DFT results

Task: estimate the r²SCAN+rVV10 result for an isolated H adatom on Ag(110).
Answer: closest Ag separation at the energetically most favourable adsorption site 1.88 Å, height above the topmost atom of the clean surface at the most stable adsorption site 0.45 Å, Bader charge at the most stable site -0.24 e and adatom local spin magnetic moment, magnitude, by Hirshfeld analysis at the energetically most favourable site 0.00 Bohr magnetons